DFT results

Ni₂PAs (Amm2), +1.5% uniaxial strain along [010]
functional: DFT-PBEsol
D(E) averaged from about 0.4 eV below to about 0.4 eV above EF: 0.541 states/eV per atom
E_strain: 1.263 meV atom⁻¹
uniaxial normal stress (compression negative): 2.174 GPa

HfZr4TiN6 (Cm), -3.6% biaxial strain in the (100) plane, other dimensions held
functional: optB88-vdW
D(E) averaged from about 0.4 eV below to about 0.4 eV above EF: 0.284 states/eV per atom